compound	system	functional	remark	most negative segregation energy among the sites, from the most stable site in bulk Mo (negative = attractive) [eV]
Sc at the Σ9 (114)[1-10] symmetric tilt boundary in body-centred cubic Mo	1.19 solute atoms per nm²	r2SCAN	this method missed its lab check	-1.38